DFT results

formula  method  C···C distance in the TS, breaking bond [angstrom]  abs(ν_imag) at the TS, rigid slab [cm⁻¹]  net Bader charge of the adsorbate at the transition state [e]  ΔZPE‡ (forward) [eV]
CH₂C* → CH₂* + C* on Si-terminated NbSi₂(101̄2)  rev-vdW-DF2  2.27  115  -2.36  -0.07